## CV2 [P-3m1], neutral H interstitial (H_i), +2.25% biaxial (0001) strain, 27-atom supercell, C-rich conditions
PET-MAD-S 1.6 (machine-learned potential) results
formation energy: -0.28 eV